First-principles data

Calculations on Ta5NbSi2 [P-4m2] with r2SCAN+D3(BJ)-ATM+SOC (remark: doubtful: the cell and its end members may not have kept one structure) yield an energy of mixing from Nb3Si and Ta3Si in the Pm-3n structure of 0.980 meV/atom.